First-principles data

## trigonal AgC2N3 (P3121), +2% uniaxial strain along [1-100]
LC-ωPBE+SOC results
calculated smallest direct gap: 9.698 eV

## orthorhombic BeSe3Te2Zn4 (Imm2, orthorhombic), uniaxial strain ε = -1.5% along [010]
HSE results
calculated smallest direct gap: 2.303 eV

## orthorhombic ordered Si0.5Ge0.125Sn0.375 (Pmm2, orthorhombic), 2 GPa
HISS results
calculated smallest direct gap: 0.741 eV

## BaLaAuS3 (Cmcm)
r²SCAN results
calculated smallest direct gap: 2.144 eV

## monoclinic CaCdH6Ru (Cm, monoclinic)
HSE results
calculated smallest direct gap: 3.918 eV

## trigonal HgMg2Se8Zn5 (P3m1, trigonal)
GW (G₀W₀@PBEsol) results
calculated smallest direct gap: 1.326 eV

## Ca2TiO4 (Pbam)
vdW-DF3-opt1 results
calculated smallest direct gap: 2.660 eV

## tetragonal CaCs2I4 (I4/mmm, tetragonal), +1.6% biaxial strain parallel to (001), zero out-of-plane strain
HSE results
calculated smallest direct gap: 4.865 eV

## rhombohedral AlBiTeZn (R3m, rhombohedral)
HSE results
calculated smallest direct gap: 0.944 eV

## La2O2Se (I4/mmm), +1% biaxial strain in the (001) plane, other dimensions held
r²SCAN results
calculated smallest direct gap: 3.013 eV

## orthorhombic CdO6PtSn2 (Cmmm, orthorhombic), 3 GPa
HSE results
remark: doubtful
calculated smallest direct gap: 1.623 eV

## rhombohedral AgCl6Ta (R-3, rhombohedral), (0001) in-plane biaxial strain of +1.5%
RS-DDH+SOC results
calculated smallest direct gap: 4.152 eV